DFT results

According to DFT (PBE), phosphorus incorporated on the carbon sublattice (PC) (site 2 of 6) in C₆Si₅Sn in P3m1 (1 of 24 replaced) (remark: doubtful: it includes the strain energy of another functional's geometry) has an energy of substitution of 1.8 eV.
According to DFT (PBE), P substituting for As in CaMgAsBr in Pmm2 (1 in 8) has an energy of substitution of -0.1 eV.
According to r2SCAN meta-GGA, mercury incorporated on the aluminum sublattice (HgAl) in AlIn₂N₃ in P3m1 (1 of 4 replaced) has an energy of substitution of 5.7 eV.
At the r2SCAN meta-GGA level, silver incorporated on the ruthenium sublattice (AgRu) in PtRu in R-3m (+1% biaxial strain in the (0001) plane (cubic {111}), 1 in 16 substituted) (remark: doubtful: it includes the strain energy of another functional's geometry) shows an energy of substitution of 0.3 eV.
At the DFT (PBE) level, tin incorporated on the aluminum sublattice (SnAl) in Al₂Ni in P-3m1 (1 of 18 replaced) (remark: doubtful: it includes the strain energy of another functional's geometry) shows an energy of substitution of 1.0 eV.
According to PET-OMat-S (machine-learned potential), niobium incorporated on the titanium sublattice (NbTi) in TiO₂ (titanium(IV) oxide) in Pnma (1 of 8 replaced) has an energy of substitution of 1.8 eV.
According to optB88-vdW, Br substituting for Se (site 3 of 3) in TiSSe in P3m1 (1 in 12) (remark: doubtful: it includes the strain energy of another functional's geometry) has an energy of substitution of -0.7 eV.
At the MACE-MPA-0 (machine-learned potential) level, N substituting for S in Nb2SSe3 in P3m1 (1 in 4) (remark: doubtful: it includes the strain energy of another functional's geometry) shows an energy of substitution of 1.5 eV.
According to MACE-MPA-0 (machine-learned potential), tin incorporated on the indium sublattice (SnIn) (site 3 of 3) in GaIn₃O₆ in R3 (1 of 12 replaced) has an energy of substitution of 0.2 eV.
According to MACE-MPA-0+D3(BJ) (machine-learned potential), lithium incorporated on the cadmium sublattice (LiCd) in Br₄CdHg in P-4m2 (doped at 1 in 4, biaxially strained by +2% in the (001) plane) has an energy of substitution of -0.3 eV.
At the r2SCAN meta-GGA level, a substitutional zinc impurity (ZnRu) in face-centered cubic elemental ruthenium (1 of 27 replaced) shows an energy of substitution of -0.1 eV.
According to DFT (PBE), Zn substituting for Al (3-fold site) in Al2NP in P3m1 (1 in 18) has an energy of substitution of 0.9 eV.
According to PET-MAD-S 1.6 (machine-learned potential), antimony incorporated on the rhodium sublattice (SbRh) in rutile rhodium(IV) oxide (1 of 8 replaced) has an energy of substitution of -2.0 eV.
At the PBE+D3(BJ) level, antimony incorporated on the tellurium sublattice (SbTe) (next to 3 Ti) in HfSe₂Te₂Ti in P3m1 (1 of 8 replaced) shows an energy of substitution of 1.1 eV.
According to DFT-LDA, Sb substituting for Si in beta-MoSi2 in P6222 (1 in 18) (remark: doubtful: it includes the strain energy of another functional's geometry) has an energy of substitution of 2.9 eV.
At the PBE+D3(BJ) level, zinc incorporated on the gallium sublattice (ZnGa) in GaSb (gallium(III) antimonide) (1 of 16 replaced) (remark: doubtful: it includes the strain energy of another functional's geometry) shows an energy of substitution of 0.3 eV.
According to PET-OMat-S (machine-learned potential), aluminum incorporated on the germanium sublattice (AlGe) in phenacite-type trigermanium tetranitride (1 of 12 replaced) has an energy of substitution of -1.6 eV.
At the DFT (PBEsol) level, bismuth incorporated on the tantalum sublattice (BiTa) in CTaW₂ in R-3m (1 of 7 replaced) shows an energy of substitution of 1.6 eV.
At the SevenNet-0 (machine-learned potential) level, Bi substituting for Mg in Mg8SiGe3 in Pm-3m (1 in 16) shows an energy of substitution of 1.2 eV.
At the r2SCAN+D3(BJ)-ATM+SOC level, Ga substituting for Cd (site 2 of 2) in Mg2CdZnO4 in Cm (1 in 4) (remark: doubtful: it includes the strain energy of another functional's geometry) shows an energy of substitution of -0.2 eV.
At the DFT (PBE) level, zirconium incorporated on the scandium sublattice (ZrSc) (site 1 of 2) in In₂N₅Sc₃ in C2/m (1 of 9 replaced) shows an energy of substitution of 0.8 eV.
At the rev-vdW-DF2 level, arsenic incorporated on the sulfur sublattice (AsS) (next to 3 Zn) in S₂SnZn in R-3m (1 of 16 replaced) shows an energy of substitution of 1.5 eV.
According to LAK, nitrogen incorporated on the oxygen sublattice (NO) in INaO₄ in C2/c (1 of 16 replaced) (remark: doubtful: it includes the strain energy of another functional's geometry) has an energy of substitution of 4.6 eV.
According to DFT (PBE), carbon incorporated on the sulfur sublattice (CS) in Hf₂SSeSi₂ in P4mm (1 of 4 replaced) has an energy of substitution of 3.5 eV.